Compound & Space group & Method & Cobalt 3d occupation number per atom & Cobalt 3d band centre (filled states only, Fermi level at zero) [eV] & Silicon 3p occupation number per atom & Silicon 3p band centre (filled states only, Fermi level at zero) [eV] & Arsenic 4s occupation number per atom & Arsenic 4s band centre (filled states only, Fermi level at zero) [eV] \\
\hline
Co$_{2}$CaSiAs & I4mm, no. 107 & DFT (r2SCAN) & 8.0 & -2.01 & 3.2 & -3.63 & 1.6 & -12.15 \\